r2SCAN run on TaNi2Si2 (I4/mmm) finished: volume per atom = 12.6 Å3/atom
WC run on Rb2NaZnF6 (Fm-3m), on the lattice of K2NaZnF6 (remark: doubtful: the average over energy may be far from the value at the Fermi level itself, and can even change the other way) finished: N(E) within ~0.2 eV of EF = 0.843 states/eV per atom